First-principles data

Ag₂GeSiS₄ (Pmn2₁) by r²SCAN -> highest infrared-active longitudinal optical mode frequency 548 cm⁻¹